Calculated properties

crystal	space group	experiment	functional	wavenumber of the most intense infrared band [cm⁻¹]	IR intensity of the most intense mode [km/mol]	sum of infrared (IR) band intensities [km/mol]	highest polar LO phonon frequency [cm⁻¹]
cubic AlN	F-43m	zone-centre LO phonon = 902 cm⁻¹ (zincblende)	r2SCAN meta-GGA	664	2054	2054	911
tetragonal Na3OsH7	P42/mnm	-	r2SCAN meta-GGA	1515	2838	6750	2187
orthorhombic Sr2MgP2	Ibam	-	r2SCAN+rVV10 and r2SCAN	285	587	2575	369
orthorhombic MgFeCrO4	Imma	-	r2SCAN+U and HSE06	435	1059	5052	707
monoclinic Bi2CoMnO6	C2/c	-	r2SCAN+U and PBEsol+U	401	1039	10474	626
monoclinic BaNbF7	P21/m	-	r2SCAN meta-GGA	509	716	2958	671
tetragonal Ba2GeSb4S10	P42/mbc	-	r2SCAN+rVV10 and r2SCAN	192	1609	7428	401
perovskite CaTcO3	-	-	r2SCAN and HSE06	542	1356	7459	771
monoclinic SrAg2NiF6	P21/c	-	r2SCAN+U and HSE06	382	262	1970	467
orthorhombic PtSe2	Pbca	-	r2SCAN+rVV10 and r2SCAN	209	20.1	69.1	246
orthorhombic PbO	Pmn21	-	r2SCAN+rVV10 and r2SCAN	158	780	1855	535
orthorhombic Li2CuO2	Immm	-	r2SCAN and HSE06	471	988	2374	716